DFT results

Within HSE06-D3(BJ)//r²SCAN+rVV10, the etch step *ZrF5 + *O + HF(g) + H2O(g) → *ZrF5-F + *O-H + H2O(g) (HF splitting its H-F bond over ZrF5 and O, with H2O as the proton's relay) on fluorinated (1̄11) facet of m-ZrO₂ carrying 18.0 F per square nanometre (1.33 nm² supercell) (remark: not checked against measurements; a barrierless path may exist; a higher saddle may lie on the way; other bonds change too; the product is barely a minimum; the product isn't quite the equation's; the saddle covers only a later part of the step; the saddle covers only part of the step; the saddle may be that of another motion; the surface is metastable, as it has a lower form) is found to have a reverse barrier (from the adsorbed products) of 0.01 eV.

a neutral Fe atom interacting with a neutral Ir atom in vacuum (lowest-energy state found, with respect to the isolated atoms) was studied in scalar-relativistic ωB97M-V (remark: not checked against measurements), where its interaction energy (0.3 Å apart) equals 10919.2 eV, its interaction energy (0.35 Å apart) equals 7222.0 eV, its interaction energy (0.4 Å apart) equals 4883.4 eV, its interaction energy (0.45 Å apart) equals 3412.7 eV, its interaction energy (0.5 Å apart) equals 2451.8 eV and its interaction energy (0.6 Å apart) equals 1322.0 eV.

interstitial N in the stack Mo(110)/amorphous Al₂O₃/Mo(110), with 6.2 additional O/nm² (1.3 angstrom from the electrode's outer atomic plane at interface no. 1, 8.9×10¹³ per square centimetre) was studied in HSE06 (remark: one site in one model; the defect moves or rebonds away from this site), where its number of Bader electrons that the electrode gains from the defect equals -1.19 and its Bader charge of the N atom equals -1.58 e.

Within ωB97M-V/SMD//B3LYP-D4, the fourth transition state in the aqueous cleavage of the Si-N bond of Si(NH2)(OH)2-NH2 (a cluster model of silicon nitride) by F⁻ (3 further explicit waters, etchant at 1 mol/L, associative path; at this point: Si-N breaks) is found to have a Si-N Wiberg bond order (bond to the leaving group) of 0.18, an intrinsic atomic orbital charge on the central Si of 1.85 e and an intrinsic atomic orbital charge on the leaving N of -0.81 e.

The V_Al–P complex in titanium aluminide (P4/mmm) was studied in RPBE on rescaled r²SCAN geometries (remark: not checked against measurements; run without spin, though r2SCAN would give the crystal moments), where its log10 of the vacancies per host atom needed to trap half of the P (100 °C) equals -54.7, its log10 of the vacancies per host atom needed to trap half of the P (400 °C) equals -31.0 and its log10 of the vacancies per host atom needed to trap half of the P (800 °C) equals -20.0.

Within r²SCAN+rVV10, the Co_n cluster (n = 2) on Si₀.₅Ge₀.₅(100)-(2×1) precovered with one H per dimerized surface atom (lowest energy found, reactions with the surface allowed) (remark: this method missed its lab check; it reacts with the surface, and a lower structure may well be missing; the reference is hcp Co, though this method puts fcc lower) is found to have an energy per atom relative to the bulk metal of 1.55 eV.

the reaction CH3* → CH2* + H* on Cu(111) was studied in harmonic transition-state theory on optB88-vdW//rev-vdW-DF2 (remark: the same calculation in rev-vdW-DF2 missed its lab check on barriers), where its log10 of the forward rate constant in s⁻¹ (200 °C) equals -1.3, its log10 of the forward rate constant in s⁻¹ (300 °C) equals 1.1, its log10 of the forward rate constant in s⁻¹ (400 °C) equals 2.8 and its log10 of the backward rate constant in s⁻¹ (300 °C, per site at unit coverages) equals 7.4.

Within r²SCAN+rVV10, the reaction O-H* + SiH2I2 → O-SiH2I* + HI (first ligand exchange) on α-cristobalite SiO2(101) with 4.9 single silanols per nm² (1.63 nm² cell) is found to have a length of the new Si-O bond in the product of 1.61 Å.

an extra Co atom in amorphous InGaZnO4 (Fermi level at mid-gap) was studied in DD-PBE0 on r²SCAN geometries (remark: not checked against measurements; a learned potential made the glass), where its most stable charge state equals 2 e.

Within HSE06 ΔSCF on r²SCAN+rVV10 geometries, a surface Zn atom (bonded to 3 O, and to Cl of the adsorbate; 1.7 Å below the adsorbate-free surface's top heavy atom) beside intact adsorbed Si2Cl6 on clean a-InGaZnO₄ slab (at a coverage of 0.86/nm²) (remark: its lab check passed, but had no case like this; one small patch, and a learned potential made the glass; its calibration, in a metal, may not carry over; at best metastable, as a reacted form is lower) is found to have a core-level Zn 2p3/2 binding energy (from the vacuum level of the adsorbate-free surface, calibrated to one measured line) of 1027.78 eV.

interstitial H in amorphous In-Zn oxide (In:Zn = 1:2) was studied in HSE06 (remark: a learned potential made the glass; not checked against measurements; only 5 of 28 sites gave a value; in r2SCAN it would probably ionise first at some sites; a larger cell would probably lower r2SCAN's barrier at most sites), where its standard deviation over sites of the lowest single-hop barrier (charge -1, from H on metal to a hydroxyl) equals 0.14 eV.

the reaction AlH(acac)* → Al(acac)* + H* on Co(0001) (acac: acetylacetonate) was studied in harmonic transition-state theory on rev-vdW-DF2 (remark: this method missed its lab check on barriers), where its log10 of the backward rate constant in s⁻¹ (300 °C, per site at unit coverages) equals 12.1.

Within r²SCAN, an In atom (neighbours O at 2.17, 2.19, 2.22, 2.24, 2.24 and 2.25 Å; nearest metal Ga at 2.93 Å; 2.3 Å from the defect) at interstitial H (charge +1; as a hydroxyl; nearest metals In at 2.3 Å, Ga at 2.6 Å, In at 2.6 Å, In at 2.7 Å and Ga at 2.9 Å) in amorphous In-Ga-Zn oxide (In:Ga:Zn = 2:2:1) (remark: such values missed their lab check, which had only other elements; a learned potential made the glass) is found to have a quadrupole coupling C_Q of ¹¹⁵In of -112 MHz and a field-gradient asymmetry η of 0.18.

Within HSE06, the N interstitial in alpha-aluminium oxide (charge +2, spin 1/2, about C1 symmetry, nucleus: N with 2 O at 1.33 to 1.37 Å and 1 Al at 1.92 Å, part of the defect and with the most spin) (remark: a lower, rearranged state exists) is found to have an isotropic ¹⁴N hyperfine coupling a of 52.8 MHz, an axial ¹⁴N hyperfine coupling b (A∥ = a + 2b) of 44.0 MHz, a quadrupole coupling eQVzz/h of ¹⁴N of 5.28 MHz, a field-gradient asymmetry η of 0.31, a net spin on the atom (in its Voronoi cell) of 0.681 electrons and a net s spin on the atom (in its PAW sphere) of 0.027 electrons.

the gas-phase dissociation SF5Br → SF5 + Br was studied in r²SCAN-D4//ωB97X-D3(BJ) (remark: not checked against measurements), where its bond dissociation energy at 0 K equals 1.78 eV.

Within HSE06 on r²SCAN+rVV10 geometries, layered hexagonal (held flat) GaN with Mg on 8.33% of the cation sites and O on 8.33% of the anion sites (stress-free, one quasi-random Ga44Mg4N44O4 cell) (remark: this method missed its lab check) is found to have a calculated band gap (counting any defect levels) of 2.76 eV.